First-principles data

With PBEsol0, we obtain for GaGeP (P3m1) a theoretical minimum vertical band gap of 2.197 eV.

With TASK, we obtain for MgHg3S4 (I-42m, tetragonal) a theoretical minimum vertical band gap of 1.488 eV.

Calculations on AgF (P63/mmc) (-2.4% biaxial strain in the (0001) plane) with HSE (remark: doubtful: it relaxed to a cell whose proportions differ from the given one's by over 8%) yield a theoretical minimum vertical band gap of 2.045 eV, an energy relative to the unstrained structure of 2.429 meV/atom and an average in-plane normal stress (+ tensile, − compressive) of -1.076 GPa. In the lab, unstrained AgF (Fm-3m) shows a smallest direct gap of 4.63 eV (single crystal, direct transition at zone centre).

With r²SCAN, we obtain for PbCu2SiSe2Te2 (C2, monoclinic) a theoretical minimum vertical band gap of 0.978 eV.

Calculations on Na2HgSiS4 (I-42m, tetragonal) (-3% uniaxial strain along [110]) with SCAN yield a theoretical minimum vertical band gap of 2.034 eV.

Calculations on Ca2SnO4 (Pbam) (at 6 GPa) with r²SCAN yield a theoretical minimum vertical band gap of 3.739 eV. In the lab, Ca2SnO4 (Pbam) at ambient pressure shows a band gap of 5.05 eV.

With HSE03, we obtain for Mg2SeTe (I-42d, tetragonal) a theoretical minimum vertical band gap of 3.023 eV.

With HSE, we obtain for Sr2Cd3O5 (Immm, orthorhombic) (remark: doubtful) a theoretical minimum vertical band gap of 2.057 eV.